| Crystal | Symmetry | System | Theory | Remark | Specific surface energy [J/m²] |
|---|---|---|---|---|---|
| Cd5S2Se2Te | Cm | (010)-oriented surface, thickness t = 4.3 Å | HISS | doubtful: it includes the strain energy of another functional's geometry | 0.28 |